Simulation summary

Cl in place of one Si atom in the top plane of the Si-terminated NiSi2(111) surface, Cl relaxes off the site; BEEF-vdW on rescaled rev-vdW-DF2 geometries (remark: the same calculation in rev-vdW-DF2 missed its lab check on pure metals; metastable, as the impurity lies lower away from the site); substitutional formation energy E_f (μ_Cl from gaseous HCl minus 1/2 H₂, μ_Si from bulk solid Si) 0.25 eV; impurity segregation energy, E(this site) − E(same site type 4.6 Å deep) -2.88 eV